DFT results

- Hg15Se2 (P-3m1): r2SCAN+rVV10, with faces that a learned potential relaxed and DFT didn't formation energy of a 5 nm nanoparticle from MLIP-relaxed slabs (no DFT relaxation) 0.081 eV per atom
- Sr2Au3 (R-3m, No. 166): r2SCAN+rVV10, with faces that a learned potential relaxed and DFT didn't formation energy of a 5 nm nanoparticle from MLIP-relaxed slabs (no DFT relaxation) -0.533 eV per atom
- KNiMnSbO6 (P6_322, No. 182): r2SCAN+U, with faces that a learned potential relaxed and DFT didn't formation energy of a 5 nm nanoparticle from MLIP-relaxed slabs (no DFT relaxation) -1.646 eV per atom
- BaCu2O4 (P4/mnc, No. 128): r2SCAN+U, with faces that a learned potential relaxed and DFT didn't formation energy of a 5 nm nanoparticle from MLIP-relaxed slabs (no DFT relaxation) -1.268 eV per atom
- SrIr3O6 (C2/m): r2SCAN, with faces that a learned potential relaxed and DFT didn't formation energy of a 5 nm nanoparticle from MLIP-relaxed slabs (no DFT relaxation) -1.061 eV per atom
- CsZr9Bi6N6 (P31m): r2SCAN, with faces that a learned potential relaxed and DFT didn't formation energy of a 5 nm nanoparticle from MLIP-relaxed slabs (no DFT relaxation) -1.072 eV per atom
- YZrBi (I4/mmm): r2SCAN+rVV10, with faces that a learned potential relaxed and DFT didn't formation energy of a 5 nm nanoparticle from MLIP-relaxed slabs (no DFT relaxation) -0.449 eV per atom
- CsHf6Zr3N12 (P31m, No. 157): r2SCAN, with faces that a learned potential relaxed and DFT didn't formation energy of a 5 nm nanoparticle from MLIP-relaxed slabs (no DFT relaxation) -1.582 eV per atom
- Pr2TeSe2 (I-42d, No. 122): r2SCAN+rVV10, with faces that a learned potential relaxed and DFT didn't formation energy of a 5 nm nanoparticle from MLIP-relaxed slabs (no DFT relaxation) -1.872 eV per atom
- La2Hf2O7 pyrochlore: PBEsol, with faces that a learned potential relaxed and DFT didn't formation energy of a 5 nm nanoparticle from MLIP-relaxed slabs (no DFT relaxation) -3.425 eV per atom
- Mn2Ni3Bi4 (P4_2/m, No. 84): r2SCAN, with faces that a learned potential relaxed and DFT didn't formation energy of a 5 nm nanoparticle from MLIP-relaxed slabs (no DFT relaxation) 0.119 eV per atom
- CsHf2GeTe2 (P6_3/mmc, No. 194), face: (0 0 1): r2SCAN+rVV10, with faces that a learned potential relaxed and DFT didn't formation energy of a 5 nm nanoparticle from MLIP-relaxed slabs (no DFT relaxation) -0.836 eV per atom